## MgZnO2 (R-3m), (11-20) surface, 4.6 Å film
MACE-MPA-0+D3(BJ) (machine-learned potential) results
surface energy: 2.25 J/m2

## IrNiSi2 (Pmn21), (100) surface, 5.2 Å film
vdW-DF-C09 results
remark: doubtful: it includes the strain energy of another functional's geometry
surface energy: 2.49 J/m2

## stishovite (SiO2) (P42/mnm), (100) facet, d_slab = 10.5 Å
GGA-PBE results
remark: doubtful: it includes the strain energy of another functional's geometry
surface energy: 0.97 J/m2
experiment: SiO2 (phase not stated): mean surface energy = 0.287 J/m² (surface free energy in vacuo)

## AuCuCd2Pb2 (F222), (110) surface, 7.1 Å film
GGA-PBE results
surface energy: 0.48 J/m2

## PdPtSbBi(11-20) (P3m1), d_slab = 8.4 Å
MACE-MPA-0 (machine-learned potential) results
surface energy: 0.61 J/m2

## HfZr2N3 (I4/mmm), (110) surface, 9.1 Å film
GGA-PBEsol results
surface energy: 1.68 J/m2

## YScN2(110) (P4/mmm), d_slab = 4.7 Å
SevenNet-0+D3(BJ) (machine-learned potential) results
surface energy: 1.30 J/m2

## anatase HfO2 (I41/amd), (001) surface, 10.6 Å film
r2SCAN meta-GGA results
remark: doubtful: it includes the strain energy of another functional's geometry
surface energy: 1.50 J/m2

## Si3CSn2(010) (Imm2), d_slab = 5.9 Å
GGA-PBEsol results
surface energy: 0.95 J/m2

## CoNi2Cu2(110) (I4/mmm), d_slab = 5.3 Å
GGA-PBEsol results
surface energy: 2.41 J/m2

## Ag2CuAl2 (Immm), (010) surface, 5.9 Å film
EAM (force field) results
surface energy: 1.13 J/m2

## ordered Cd0.8Zn0.2Te(100) (Imm2), d_slab = 4.6 Å
GGA-PBE results
surface energy: 0.16 J/m2